First-principles data

Task: estimate the DFT (PBE) result for alpha-cristobalite silica.
Answer: energy per atom referenced to the C2221 structure -0.44 meV/atom